We ran MACE-MPA-0 (machine-learned potential) on BeAg2SnO4 [I-4] and found that its lowest optical phonon at the zone centre (negative if imaginary) is 46.75 cm⁻¹. When open-framework Si (Si24) [Cmcm] (+1% biaxial strain in the (010) plane, other dimensions held) is calculated with DFT-r2SCAN, the lowest optical phonon at the zone centre (negative if imaginary) is 62.03 cm⁻¹.